Computed values

## zinc-blende GaN, +1.5% uniaxial strain along [001]
DFT-LDA results
harmonic mean of the directional hole effective masses: 0.338 m_e
experiment: unstrained GaN (hexagonal, P63mc): hole mass = 0.6 m_e (298 K)

## Cd₄SeTe₃ in Pmm2, orthorhombic, -4.5% biaxial strain in the (100) plane, other dimensions held
DFT (PBEsol) results
harmonic mean of the directional hole effective masses: 0.164 m_e
strain energy E_s: 46.61 meV/atom
average in-plane normal stress (+ tensile, − compressive): -5.336 GPa

## Ge₂S₅SbSc, atomically thin sheet, +1% biaxial strain in its plane
SCAN results
harmonic mean of the directional hole effective masses: 0.652 m_e

## rock-salt ClLi, at 1.5 GPa
GLLB-SC results
remark: doubtful
harmonic mean of the directional hole effective masses: 1.232 m_e